Computed values

Compound & Symmetry & System & Theory & Remark & Result \\
\hline
Sc-Al compound ScAl & Pm-3m, No. 221 & scandium-site sodium & optB86b-vdW on r2SCAN geometries & not checked against measurements & solution energy (against bulk Na and bulk Sc) 1.46 eV \\
orthorhombic TiSi & Pnma, #62 & Cd_{i} & optB86b-vdW on r2SCAN geometries & not checked against measurements; it pushes an atom of Si off its site & solution energy (against bulk Cd) 5.59 eV \\